Computed values

LC-ωPBE run on cubic Ba₂LuFeO₆ (space group Fm-3m) (remark: not the ground state) finished: Voigt–Reuss–Hill shear modulus = 99.30 GPa, VRH Young's modulus = 247.8 GPa, C11 = 302.8 GPa, C12 = 93.95 GPa, C44 = 96.03 GPa, largest single-site spin moment (m_max) = 2.607 μ_B
r²SCAN run on tetragonal V₂Pt₃Zn (space group P4/mmm), +1.5% strain along the [001] axis, no transverse cell relaxation (remark: without LO-TO splitting) finished: highest optical phonon frequency at Γ = 299 cm^-1
GGA-PBEsol run on triclinic GaAsSSe₃ (space group P1), lattice fixed to that of InAsSSe₃ (remark: without LO-TO splitting) finished: highest optical phonon frequency at Γ = 365 cm^-1
LDA+U run on SrCuO2 (space group Cmcm), at 2.5 GPa finished: D(E) averaged from about 0.2 eV below to about 0.2 eV above EF = 0.169 states/eV per atom